grain boundary diffusion of W along the Σ7 (321)[-111] symmetric tilt boundary in fcc Ir was studied in DFT (r2SCAN) (remark: this method missed its lab check), where its migration barrier of the pair of substitutional W and a vacancy on Ir sites (along [-111]) equals 1.61 eV and its migration barrier of the pair of substitutional W and a vacancy on Ir sites (along [1-45]) equals 1.61 eV.